Simulation summary

| Compound | Space group | Case | Method | Result |
|---|---|---|---|---|
| ordered Cd0.25Hg0.75S | R3m, No. 160 | +2.4% axial strain along [1-100] at fixed cross-section | PBEsol+D3(BJ) | calculated band gap 0.00 eV |
| NaAlSe2 | I-42d, No. 122 | - | PBEsol | density 3.340 g/cc; mean nearest-neighbour (NN) spacing 2.517 Å; lattice parameter a 6.642 Å; lattice constant c 9.372 Å; ⟨dNN⟩ (Na site, 4-fold coordination) 2.894 Å |